{"formula": "[HfF6]²⁻ in aqueous solution", "case": "octahedral, singlet", "xc": "B3LYP-D4/C-PCM with 12 explicit outer waters", "mean length of the Hf–F bonds [angstrom]": 2.033, "number of hydrogen bonds donated to outer-sphere water molecules": 0.00, "number of HOH···solute hydrogen bonds from the outer waters": 8}
{"formula": "aqueous [HfF2(H2O)6]²⁺", "case": "dodecahedral, singlet", "xc": "B3LYP-D4/C-PCM with 12 explicit outer waters", "mean length of the Hf–F bonds [angstrom]": 1.998, "Hf–water bond distance (avg.) [angstrom]": 2.289, "number of hydrogen bonds donated to outer-sphere water molecules": 11, "number of HOH···solute hydrogen bonds from the outer waters": 1}